DFT results

galena (lead sulphide) (space group Fm-3m), neutral Pb vacancy (V_Pb), S-rich case, periodic cell with 32 atoms | rSCAN (remark: doubtful: it includes the strain energy of another functional's geometry) | formation energy: 1.38 eV
CuPt-ordered InGaSb2 (space group R3m), (11-20) surface, 4.4 Å film | LDA | ionization energy: 5.01 eV